DFT results

1. aluminum molybdenum oxide (Al$_2$MoO$_6$) (P4$_2$/mnm), Ni dopant on a Mo site: r2SCAN with HSE06 band edges (remark: further charges may be stable) transition level ε(-1/-2) measured from the VBM 1.15 eV, transition level ε(-1/-2) measured down from the CBM 1.06 eV
2. Na3BP2 (P21/c), S on P's site, site 4e at 0.0 0.72 0.36: r2SCAN with HSE06 band edges no. of unpaired e⁻ (charge +1) 0.00, no. of unpaired e⁻ (charge 0) 1, no. of unpaired e⁻ (charge -1) 0.00
3. IrP3O9 (P-1), self-trapped electron: r2SCAN trapping energy E$_{trap}$ 1.13 eV, energy level below the conduction band minimum 2.56 eV, distortion energy E$_{dist}$ 1.43 eV, hopping energy barrier E$_{hop}$ 0.61 eV
4. Ba2Ni3 (P-3m1): r2SCAN+rVV10 distance between nearest nickel atoms 2.41 Å, nearest-neighbour Ba–Ni distance 2.74 Å